hydroxylated low-cristobalite SiO2(101) with 4.9 non-geminal silanols per nm², etch step (*O)2Si(OH)2 + H3PO4(g) → (*O)Si(OH)2(OPO(OH)2) + *OH (H3PO4 breaking the Si-O back bond; once the site has reacted with 1 H2O), A = 1.63 nm² per surface cell
functional: ωB97M-V//r2SCAN+rVV10 with a CCSD(T) cluster correction
remark: not checked against measurements
adsorption energy before reaction (negative if bound): -1.44 eV
reaction energy (from the separated reactants to the product): -0.72 eV

indium antimonide (InSb) (F-43m), Cd_In at the ISF on the (111) plane, net charge -1 e
functional: r2SCAN (VASP)
Bader charge of Cd (on the site nearest the fault plane): 0.3 e
shortest Cd-Sb distance (on the site nearest the fault plane): 2.814 Å
displacement of Cd off its site (on the site nearest the fault plane): 0.01 Å
Bader charge of Cd (far from the fault): 0.3 e
shortest Cd-Sb distance (far from the fault): 2.808 Å
displacement of Cd off its site (far from the fault): 0.01 Å

clean Mo(110) surface, surface Mo atom (bonded to 2 H and 10 Mo, and to S of the adsorbate; 0.1 Å above the adsorbate-free surface's top heavy atom) beside reacted H2S (split into S (on Mo) and 2 × H (on Mo)), θ = 0.89 nm⁻²
functional: r2SCAN ΔSCF on r2SCAN+rVV10 geometries
remark: other products may be lower
core-level Mo 3d5/2 binding energy (from the Fermi level, calibrated to one measured line): 227.99 eV
core-level Mo 3d5/2 binding-energy shift (relative to the substrate's own line): 0.09 eV
initial-state part of the Mo 3d5/2 shift (relative to the substrate's own line): 0.26 eV
final-state (screening) part of the Mo 3d5/2 shift (relative to the substrate's own line): -0.17 eV

clean GaAs (110) facet, neutral In atom on Ga's site, lateral cell area of 1.35 nm²
functional: rev-vdW-DF2//r2SCAN+rVV10
remark: r2SCAN+rVV10 missed its lab check
segregation energy from the sixth atomic layer to the top atomic layer (negative if favourable): -0.22 eV
segregation energy from the sixth atomic layer to the second atomic layer (negative if favourable): -0.13 eV
segregation energy from the sixth atomic layer to the third atomic layer (negative if favourable): -0.01 eV
segregation energy from the sixth atomic layer to the fourth atomic layer (negative if favourable): -0.01 eV

O-deficient, Ba-doped monoclinic Hf0.5Zr0.5O2 (P21/c), 3.12% of cation sites holding Ba and 1.56% of O sites empty for charge neutrality, polar-phase (111) in-plane lattice, ε_∥ = 0%, this phase in its lowest-energy epitaxial orientation, single quasirandom Zr16Hf15BaO63 supercell
functional: r2SCAN+rVV10
remark: the monoclinic phase is strongly distorted
density: 7.694 g/cm³
effective polar phonon frequency: 273 cm-1

Si2H6 on clean β-Ga2O3(010), undissociated, 0.73 molecules/nm²
functional: HSE06-D3//r2SCAN+rVV10
remark: not checked against measurements; the surface is metastable, as it has a lower form; at best metastable, as a reacted form is lower in r2SCAN+rVV10
adsorption energy (negative if bound): -1.14 eV

fourth intermediate in the aqueous cleavage of the Hf-O bond of Hf(OH)2F-OHf(OH)3 (a cluster model of HfO2) by H2O2 (keeping its O-O bond), 3 further explicit waters, etchant at 1 mol/L, a path on which the metal first binds the new group; at this point: with the bond whole and a new group other than water on the metal
functional: B3LYP-D4/C-PCM
Hf-O distance (bond to the leaving group): 2.548 Å

dissociation of adsorbed CHNC(CH3)NC into adsorbed CNC(CH3)NC and H on Ru(10-15)
functional: harmonic transition-state theory on RPBE//rev-vdW-DF2
log10 of the forward rate constant in s⁻¹ (200 °C): 12.5
log10 of the forward rate constant in s⁻¹ (300 °C): 12.8
log10 of the forward rate constant in s⁻¹ (400 °C): 13.0
log10 of the backward rate constant in s⁻¹ (300 °C, per site at unit coverages): 6.2

gaseous SeI2, name: selenium diiodide
functional: ωB97X-D3(BJ)
zero-point energy: 0.039 eV

O⁻ + ReO2F⁺ ion-pair channel of gas-phase ReO3F under electron impact
functional: PBE0-D3(BJ)//ωB97X-D3(BJ)
remark: not checked against measurements
thermochemical threshold energy at 0 K: 14.66 eV

isolated neutral Rh–Bi atom pair, lowest electronic state identified
functional: scalar-relativistic r2SCAN
highest occupied orbital energy (1.5 Å apart): -4.09 eV
highest occupied orbital energy (1.6 Å apart): -4.33 eV
highest occupied orbital energy (1.8 Å apart): -4.53 eV
highest occupied orbital energy (2 Å apart): -4.52 eV
highest occupied orbital energy (2.2 Å apart): -4.47 eV
highest occupied orbital energy (2.4 Å apart): -4.66 eV

the gas-phase dissociation SiMe2(SH)⁻ → SiMe2⁻ + SH
functional: ωB97M-V//ωB97X-D3(BJ)
remark: not checked against measurements
dissociation energy at 0 K: 3.90 eV

gas-phase ion-pair formation e⁻ + AlCl2(SMe) → AlCl2⁺ + SMe⁻ + e⁻
functional: r2SCAN-D4//ωB97X-D3(BJ)
remark: not checked against measurements
thermochemical threshold energy at 0 K: 9.87 eV

gaseous Mo(NtBu), name: (tert-butylimido)molybdenum
functional: r2SCAN-D4//ωB97X-D3(BJ)
remark: the singlet is spin-contaminated, so the true gap is probably about twice this; a ground state's spin is unsure
electronic energy of the singlet relative to the triplet: 0.06 eV

iridium monosilicide (IrSi) (Pnma), [001](010) slip, glide-plane interlayer distance 1.63 Å, b the shortest and c the longest cell axis
functional: DFT (r2SCAN)
slip vector length: 6.265 Å

gaseous La(OMe), name: methoxolanthanum
functional: B2GP-PLYP-D3(BJ)//ωB97X-D3(BJ)
electronic energy of the triplet relative to the singlet: 0.36 eV

aqueous cleavage of the P-O bond of PO(OH)2-OSi(OH)3 (a cluster model of phosphosilicate glass) by HF with H3O⁺, associative mechanism, 3 additional explicit waters, preformed etchant complex at 1 mol/L
functional: ωB97M-V/SMD//B3LYP-D4
remark: this method missed its lab check
electronic energy of the reactant complex relative to the separated reactants: -73.2 kJ/mol
electronic energy of the first transition state relative to the separated reactants (P-F forms and H transfer): 0.3 kJ/mol
electronic energy of the first intermediate relative to the separated reactants (adduct): -32.7 kJ/mol
electronic energy of the second transition state relative to the separated reactants (H transfer): 7.7 kJ/mol
electronic energy of the second intermediate relative to the separated reactants (adduct): 2.2 kJ/mol
electronic energy of the third transition state relative to the separated reactants (P-O breaks and H transfer): 20.6 kJ/mol

one Cu atom on a freestanding ML h-BN membrane with a single N-site vacancy (V_N), at the site where it settles coming from above
functional: r2SCAN+rVV10
Bader charge of Cu: -0.08 e
Hirshfeld moment of Cu: 0.00 μB
net spin moment: 0 μB
shortest Cu-B distance: 1.95 Å

β-Si3N4(0001) with 6.0 NH2 and 6.0 NH per nm², reaction N-SiH2I* + NH2 → N-SiHI* + NH3 (hydrogen abstraction by a radical; following N-H* + SiH2I2 → N-SiH2I* + HI; the grafted Si is bonded to one NH of the surface), 1.50 nm² cell
functional: HSE06-D3(BJ)//r2SCAN+rVV10
calculated gap of the thin slab with its surface states (before the step): 4.44 eV
highest occupied level of the slab (before the step, relative to vacuum): -5.41 eV
lowest unoccupied level of the slab (before the step, relative to vacuum): -0.97 eV
calculated gap of the thin slab with its surface states (at the transition state): 2.03 eV
calculated gap of the thin slab with its surface states (after the step, with any gaseous product gone): 2.54 eV
highest occupied level of the slab (after the step, with any gaseous product gone, relative to vacuum): -5.45 eV

H_i near the a-HfO2/a-InGaZnO4 interface, distance to interface 1 = 1.8 Å, in a-HfO2, CN(O) = 1 at q = +1, CN(In) = 1 and CN(Zn) = 1 at q = -1
functional: DFT (r2SCAN)
remark: one site in one model; shallow levels aren't counted
stable charge across the gap of amorphous InGaZnO4: 1 e

amorphous HfO2 with 6.7 OH per nm², reaction [C2H5O]* + Hf(NMe2)4 → NMe2* + [C2H5O]Hf(NMe2)3 (Hf(NMe2)4 = tetrakis(dimethylamido)hafnium) at a full inhibitor layer of ethanol (bound by EtOH + OH* → C2H5O* + H2O; 5.9 per nm²), 1.19 nm² cell
functional: ωB97M-V//r2SCAN+rVV10
remark: not checked against measurements; from a constrained structure, not a true saddle; one patch of a glass that a learned potential made
transition-state energy (relative to the separated reactants): 1.32 eV
activation barrier (from the adsorbed state): 2.29 eV

low-density a-InGaZnO4 (ρ = 4.75 g/cm³), O atom (bonded to 1 In, 2 Ga and 1 Zn at 1.89 to 2.34 Å), pristine, quenched model 8
functional: DFT (r2SCAN)
remark: such values missed their lab check; a learned potential made the glass
quadrupole coupling C_Q of ¹⁷O: 4.02 MHz
field-gradient asymmetry η: 0.30

cubic boron phosphide, antimony replacing boron, optimal growth conditions for doping, Sb at 0 eV and B at -0.96 eV on a chemical-potential scale where the pure elements are 0
functional: r2SCAN with HSE06 band edges
remark: not converged with the cell's size; not checked against measurements
formation energy with Fermi level at valence band top (charge +1): 4.62 eV
formation energy with Fermi level at valence band top (charge 0): 6.16 eV

WN (Pm-3m), dissolved Zn, rich limits set by the pure elements or spontaneous vacancies, ignoring other compounds
functional: PBEsol on r2SCAN geometries
remark: not checked against measurements
equilibrium activation energy of diffusion as an interstitial, from its most stable site (W-rich): 5.14 eV
equilibrium activation energy of diffusion as an interstitial, from its most stable site (N-rich): 5.14 eV

2×1-reconstructed Si0.5Ge0.5(100) surface, one F per dimer atom, etch step (*Ge)GeF3 → *GeF + GeF2(g) (GeF2 leaving; once the site has reacted with 2 F2), A = 1.22 nm² per surface cell
functional: r2SCAN+rVV10
remark: one random arrangement of the alloy
length of the new Ge-F bond in the product: 1.78 Å

otherwise H-covered Si(001)-2×1, band of the Si-B stretch of BH2 bonded to Ge and Si (mixed with the skeletal bend at Ge bonded to B and two Si; motion of the slab's own bonds; one mode per cell) at the reacting site after the step BH3(g) → BH2* + H* (at the two atoms of one dimer (bare Si and bare Ge)), 2.4 nm² cell
functional: r2SCAN+rVV10
remark: the product may have lower forms
mean length of the stretching bonds: 2.082 Å
Cartesian force constant between the bond's two atoms (along the bond): 5.3 eV/Å²
share of the named motion in the band: 62 %

amorphous In2O3, O atom (bonded to 3 In at 2.07 to 2.11 Å), defect-free, quenched sample 3
functional: LAK on r2SCAN geometries
remark: such values missed their lab check; a learned potential made the glass
quadrupole coupling C_Q of ¹⁷O: 3.70 MHz

clean W(110) surface, C atom (in C4F3; bonded to 2 C, and to 3 W of the surface) of reacted hexafluorobutadiene (split into 3 × F (on W) and C4F3 (on W)), θ = 0.88 nm⁻²
functional: r2SCAN on r2SCAN+rVV10 geometries
remark: other products may be lower
Bader charge of C (ground state): -0.67 e
Bader charge of C (with the core hole, counting its charge): -1.37 e
adsorbate's gain of Bader electrons with the core hole (which overstates the charge transfer): 0.94

NF3 on the Ge(100)-(2×1):Cl surface, one Cl on every dimer atom, undissociated, 0.78 molecules/nm²
functional: r2SCAN+rVV10
remark: at best metastable, as a reacted form is lower in r2SCAN+rVV10
deformation energy of the surface: 0.00 eV
deformation energy of the adsorbate: 0.00 eV
interaction energy of the deformed adsorbate and surface: -0.17 eV
nonlocal dispersion term of the adsorption energy: -0.11 eV
zero-point energy change on adsorption: 0.01 eV
highest harmonic wavenumber of the adsorbate: 1041 cm-1

amorphous In-Zn oxide (In:Zn = 1:1), O atom (bonded to 4 In; 3.32 Å from the defect) at interstitial H (charge +1; as a hydroxyl; nearest metals Zn at 2.4 Å, In at 2.5 Å, Zn at 2.6 Å, In at 2.7 Å and Zn at 2.7 Å)
functional: HSE06 on r2SCAN geometries
remark: such values missed their lab check; a learned potential made the glass; includes a lasting rearrangement of the glass
quadrupole coupling C_Q of ¹⁷O: -1.74 MHz

a single Mo adatom on Ti(0001) under 1.5% of biaxial tension
functional: RPBE
remark: not checked against measurements; functionals disagree on its spin
hopping diffusion barrier in the easiest direction: 0.163 eV
barrier for exchange with a surface atom: 0.744 eV

the reaction RhH(PF3)4* → RhH(PF3)3* + PF3* on Rh(111) precovered with 5.1 P per nm², 1.57 nm² cell
functional: rev-vdW-DF2
remark: this method puts whole depositions too far uphill; the surface itself rearranges
reaction energy (each species adsorbed separately): -1.63 eV